Computed values

Within HSE06, Ga substituting for Si near the Si3N4/Al0.25Ga0.75N interfaces on both polar faces (3.7 Å into the amorphous Si3N4 from interface 2, the N face, (000-1), of Al0.25Ga0.75N against Si3N4, at a site bonded to 4 N) (remark: one site in one model) is found to have a net spin magnetic moment in charge state -1 of 0.00 Bohr magnetons, a minimum bond length at the Ga atom (Ga–N bond), charge state -1 of 1.907 Å and an IAO partial charge on Ga (charge state -1) of 0.91 e. Within HSE06, interstitial H near the interface of Hf0.5Zr0.5O2/SiO2 on Si(001) (0.7 Å into amorphous SiO2 from interface 2, the first SiO2/Hf0.5Zr0.5O2 interface, bonded to 1 O at charge +1 and to 1 Hf at charge -1) (remark: one site in one model) is found to have a net spin magnetic moment in charge state +1 of 0.00 Bohr magnetons, a minimum bond length at the H atom (H–O bond), charge state +1 of 0.961 Å and an IAO partial charge on H (charge state +1) of 0.44 e. an O vacancy with added 2 F near the interface of amorphous HfO2 on amorphous SiO2 (2.7 Å into the amorphous HfO2 from interface 1) was studied in HSE06 (remark: one site in one model), where its net spin magnetic moment in charge state +2 equals 0.00 Bohr magnetons. O interstitial near the interface of SiO2 and Si0.5Ge0.5(001) strained to Si (site 0.9 Å into the Si0.5Ge0.5 layer from interface 2, 0 charge state bonded to 1 Ge + 1 Si, -2 charge state bonded to 2 Si) was studied in HSE06 (remark: one site in one model; its rebonding leaves an atom further out short of a bond; its depth differs with its charge), where its net spin magnetic moment in charge state -2 equals 0.00 Bohr magnetons, its minimum bond length at the O atom (O–Si bond), charge state -2 equals 1.676 Å and its IAO partial charge on O (charge state -2) equals -0.95 e.